{"compound": "OsSi", "space_group": "Pm-3m", "system": "Os on Si's site", "method": "PBEsol + dilute-defect thermodynamics", "remark": "not checked against measurements; uses lower magnetic states in which it wasn't relaxed", "effective (Arrhenius) formation energy at 300 °C (stoichiometric crystal) [eV]": 3.97, "effective (Arrhenius) formation energy at 300 °C (0.2 at.% excess Os) [eV]": 1.58, "effective (Arrhenius) formation energy at 300 °C (0.2 at.% excess Si) [eV]": 6.35}
{"compound": "AuAl", "space_group": "#11", "system": "gold self-interstitial, in an open site, not as a dumbbell, lowest such form found, cell with β = 92°", "method": "RPBE + dilute-defect thermodynamics", "remark": "not checked against measurements", "effective (Arrhenius) formation energy at 300 °C (stoichiometric crystal) [eV]": 1.64, "effective (Arrhenius) formation energy at 300 °C (0.2 at.% excess Al) [eV]": 1.99, "effective (Arrhenius) formation energy at 300 °C (0.2 at.% excess Au) [eV]": 1.09}
{"compound": "Pd2Si", "space_group": "P-62m", "system": "Pd on Si's site, site of multiplicity 2 and symmetry -6.., lowest such form found", "method": "RPBE + dilute-defect thermodynamics", "remark": "not checked against measurements; the crystal distorts easily, so it may depend on the cell", "effective (Arrhenius) formation energy at 300 °C (stoichiometric crystal) [eV]": 1.42, "effective (Arrhenius) formation energy at 300 °C (0.2 at.% excess Pd) [eV]": -0.03, "effective (Arrhenius) formation energy at 300 °C (0.2 at.% excess Si) [eV]": 2.24}
{"compound": "Al3Ni", "space_group": "#62", "system": "aluminum self-interstitial, in an open site, not as a dumbbell, lowest such form found", "method": "RPBE + dilute-defect thermodynamics", "remark": "not checked against measurements", "effective (Arrhenius) formation energy at 300 °C (stoichiometric crystal) [eV]": 2.22, "effective (Arrhenius) formation energy at 300 °C (0.2 at.% excess Al) [eV]": 1.89, "effective (Arrhenius) formation energy at 300 °C (0.2 at.% excess Ni) [eV]": 2.46}
{"compound": "Al3Sc", "space_group": "Pm-3m", "system": "Sc vacancy", "method": "RPBE + dilute-defect thermodynamics", "remark": "the same calculation in r2SCAN missed its lab check on diffusion in compounds", "effective (Arrhenius) formation energy at 300 °C (stoichiometric crystal) [eV]": 1.08, "effective (Arrhenius) formation energy at 300 °C (0.2 at.% excess Al) [eV]": -0.02, "effective (Arrhenius) formation energy at 300 °C (0.2 at.% excess Sc) [eV]": 2.22}
{"compound": "hafnium monosilicide (HfSi)", "space_group": "#62", "system": "hafnium vacancy", "method": "RPBE + dilute-defect thermodynamics", "remark": "the same calculation in r2SCAN missed its lab check on diffusion in compounds", "effective (Arrhenius) formation energy at 300 °C (stoichiometric crystal) [eV]": 2.00, "effective (Arrhenius) formation energy at 300 °C (0.2 at.% excess Hf) [eV]": 4.00, "effective (Arrhenius) formation energy at 300 °C (0.2 at.% excess Si) [eV]": 0.56}
{"compound": "Al2Ti", "space_group": "#65", "system": "aluminum self-interstitial, Al-Al dumbbell on Al's site, oriented about ⟨001⟩, with the a axis shorter than b", "method": "r2SCAN + dilute-defect thermodynamics", "remark": "not checked against measurements; uses lower magnetic states in which it wasn't relaxed", "effective (Arrhenius) formation energy at 300 °C (stoichiometric crystal) [eV]": 3.93, "effective (Arrhenius) formation energy at 300 °C (0.2 at.% excess Al) [eV]": 3.55, "effective (Arrhenius) formation energy at 300 °C (0.2 at.% excess Ti) [eV]": 4.32}
{"compound": "Cu2Al3", "space_group": "#164", "system": "copper-on-aluminum antisite, site of multiplicity 1 and symmetry -3m.", "method": "r2SCAN + dilute-defect thermodynamics", "remark": "not checked against measurements", "effective (Arrhenius) formation energy at 300 °C (stoichiometric crystal) [eV]": 0.24, "effective (Arrhenius) formation energy at 300 °C (0.2 at.% excess Al) [eV]": 0.48, "effective (Arrhenius) formation energy at 300 °C (0.2 at.% excess Cu) [eV]": 0.08}
{"compound": "tantalum trialuminide (Al3Ta)", "space_group": "#139", "system": "tantalum self-interstitial, Ta-Al dumbbell on Al's site, oriented about ⟨001⟩, D022 structure", "method": "PBEsol + dilute-defect thermodynamics", "remark": "not checked against measurements", "effective (Arrhenius) formation energy at 300 °C (stoichiometric crystal) [eV]": 6.80, "effective (Arrhenius) formation energy at 300 °C (0.2 at.% excess Al) [eV]": 8.09, "effective (Arrhenius) formation energy at 300 °C (0.2 at.% excess Ta) [eV]": 5.83}
{"compound": "Os2Al3", "space_group": "#139", "system": "osmium self-interstitial, in an open site, not as a dumbbell, lowest such form found", "method": "RPBE + dilute-defect thermodynamics", "remark": "not checked against measurements; uses lower magnetic states in which it wasn't relaxed", "effective (Arrhenius) formation energy at 300 °C (stoichiometric crystal) [eV]": 6.41, "effective (Arrhenius) formation energy at 300 °C (0.2 at.% excess Al) [eV]": 7.18, "effective (Arrhenius) formation energy at 300 °C (0.2 at.% excess Os) [eV]": 5.63}
{"compound": "ZrAl", "space_group": "#63", "system": "aluminum self-interstitial, in an open site, not as a dumbbell, lowest such form found", "method": "PBEsol + dilute-defect thermodynamics", "remark": "not checked against measurements", "effective (Arrhenius) formation energy at 300 °C (stoichiometric crystal) [eV]": 2.51, "effective (Arrhenius) formation energy at 300 °C (0.2 at.% excess Al) [eV]": 1.93, "effective (Arrhenius) formation energy at 300 °C (0.2 at.% excess Zr) [eV]": 3.09}
{"compound": "nickel monoaluminide (NiAl)", "space_group": "#221", "system": "aluminum vacancy", "method": "PBEsol + dilute-defect thermodynamics", "remark": "the same calculation in r2SCAN missed its lab check on diffusion in compounds", "effective (Arrhenius) formation energy at 300 °C (stoichiometric crystal) [eV]": 1.85, "effective (Arrhenius) formation energy at 300 °C (0.2 at.% excess Al) [eV]": 2.52, "effective (Arrhenius) formation energy at 300 °C (0.2 at.% excess Ni) [eV]": 1.52}
{"compound": "Zr4Al3", "space_group": "#191", "system": "zirconium self-interstitial, in an open site, not as a dumbbell, lowest such form found", "method": "PBEsol + dilute-defect thermodynamics", "remark": "not checked against measurements", "effective (Arrhenius) formation energy at 300 °C (stoichiometric crystal) [eV]": 4.76, "effective (Arrhenius) formation energy at 300 °C (0.2 at.% excess Al) [eV]": 5.37, "effective (Arrhenius) formation energy at 300 °C (0.2 at.% excess Zr) [eV]": 4.16}
{"compound": "Mo3Si", "space_group": "Pm-3n", "system": "Si vacancy", "method": "RPBE + dilute-defect thermodynamics", "remark": "the same calculation in r2SCAN missed its lab check on diffusion in compounds", "effective (Arrhenius) formation energy at 300 °C (stoichiometric crystal) [eV]": 2.82, "effective (Arrhenius) formation energy at 300 °C (0.2 at.% excess Mo) [eV]": 1.53, "effective (Arrhenius) formation energy at 300 °C (0.2 at.% excess Si) [eV]": 4.10}
{"compound": "NiSi2", "space_group": "Fm-3m", "system": "Si vacancy", "method": "r2SCAN + dilute-defect thermodynamics", "remark": "this method missed its lab check on diffusion in compounds; which defect holds an off-stoichiometry is unsure", "effective (Arrhenius) formation energy at 300 °C (stoichiometric crystal) [eV]": 0.61, "effective (Arrhenius) formation energy at 300 °C (0.2 at.% excess Ni) [eV]": 0.16, "effective (Arrhenius) formation energy at 300 °C (0.2 at.% excess Si) [eV]": 0.90}
{"compound": "Ru2Al3", "space_group": "#139", "system": "aluminum-on-ruthenium antisite", "method": "PBEsol + dilute-defect thermodynamics", "remark": "not checked against measurements; uses lower magnetic states in which it wasn't relaxed", "effective (Arrhenius) formation energy at 300 °C (stoichiometric crystal) [eV]": 1.84, "effective (Arrhenius) formation energy at 300 °C (0.2 at.% excess Al) [eV]": 0.00, "effective (Arrhenius) formation energy at 300 °C (0.2 at.% excess Ru) [eV]": 3.68}
{"compound": "diplatinum silicide (Pt2Si)", "space_group": "#139", "system": "platinum vacancy", "method": "PBEsol + dilute-defect thermodynamics", "remark": "the same calculation in r2SCAN missed its lab check on diffusion in compounds", "effective (Arrhenius) formation energy at 300 °C (stoichiometric crystal) [eV]": 1.29, "effective (Arrhenius) formation energy at 300 °C (0.2 at.% excess Pt) [eV]": 1.94, "effective (Arrhenius) formation energy at 300 °C (0.2 at.% excess Si) [eV]": 0.37}
{"compound": "dizirconium silicide (Zr2Si)", "space_group": "#140", "system": "silicon-on-zirconium antisite", "method": "PBEsol + dilute-defect thermodynamics", "remark": "not checked against measurements", "effective (Arrhenius) formation energy at 300 °C (stoichiometric crystal) [eV]": 2.44, "effective (Arrhenius) formation energy at 300 °C (0.2 at.% excess Si) [eV]": 0.00, "effective (Arrhenius) formation energy at 300 °C (0.2 at.% excess Zr) [eV]": 5.49}
{"compound": "Pt2Al3", "space_group": "P-3m1", "system": "interstitial Pt, in an open site, not as a dumbbell, lowest such form found", "method": "r2SCAN + dilute-defect thermodynamics", "remark": "not checked against measurements", "effective (Arrhenius) formation energy at 300 °C (stoichiometric crystal) [eV]": 1.48, "effective (Arrhenius) formation energy at 300 °C (0.2 at.% excess Al) [eV]": 2.59, "effective (Arrhenius) formation energy at 300 °C (0.2 at.% excess Pt) [eV]": 0.00}
{"compound": "Rh2Si", "space_group": "Pnma", "system": "interstitial Rh, Rh-Rh dumbbell on Rh's site, oriented about ⟨010⟩", "method": "r2SCAN + dilute-defect thermodynamics", "remark": "not checked against measurements", "effective (Arrhenius) formation energy at 300 °C (stoichiometric crystal) [eV]": 4.18, "effective (Arrhenius) formation energy at 300 °C (0.2 at.% excess Rh) [eV]": 3.71, "effective (Arrhenius) formation energy at 300 °C (0.2 at.% excess Si) [eV]": 5.09}
{"compound": "Cu3Al", "space_group": "#59", "system": "copper self-interstitial, Cu-Cu dumbbell on Cu's site, oriented about ⟨10-1⟩, with the a axis shorter than b", "method": "r2SCAN + dilute-defect thermodynamics", "remark": "not checked against measurements", "effective (Arrhenius) formation energy at 300 °C (stoichiometric crystal) [eV]": 3.37, "effective (Arrhenius) formation energy at 300 °C (0.2 at.% excess Al) [eV]": 3.46, "effective (Arrhenius) formation energy at 300 °C (0.2 at.% excess Cu) [eV]": 3.28}
{"compound": "Al3Y", "space_group": "P63/mmc", "system": "Y on Al's site paired with interstitial Al, lowest such form found", "method": "r2SCAN + dilute-defect thermodynamics", "remark": "not checked against measurements", "effective (Arrhenius) formation energy at 300 °C (stoichiometric crystal) [eV]": 5.63, "effective (Arrhenius) formation energy at 300 °C (0.2 at.% excess Al) [eV]": 6.85, "effective (Arrhenius) formation energy at 300 °C (0.2 at.% excess Y) [eV]": 3.40}
{"compound": "Al5Mo", "space_group": "#167", "system": "molybdenum-on-aluminum antisite, site of multiplicity 18 and symmetry .2", "method": "PBEsol + dilute-defect thermodynamics", "remark": "not checked against measurements", "effective (Arrhenius) formation energy at 300 °C (stoichiometric crystal) [eV]": 2.21, "effective (Arrhenius) formation energy at 300 °C (0.2 at.% excess Al) [eV]": 3.11, "effective (Arrhenius) formation energy at 300 °C (0.2 at.% excess Mo) [eV]": 0.00}
{"compound": "CuAl", "space_group": "#12", "system": "copper vacancy, site of multiplicity 4 and symmetry m, lowest such form found, cell with β = 125°", "method": "r2SCAN + dilute-defect thermodynamics", "remark": "this method missed its lab check on diffusion in compounds", "effective (Arrhenius) formation energy at 300 °C (stoichiometric crystal) [eV]": 0.41, "effective (Arrhenius) formation energy at 300 °C (0.2 at.% excess Al) [eV]": 0.15, "effective (Arrhenius) formation energy at 300 °C (0.2 at.% excess Cu) [eV]": 0.63}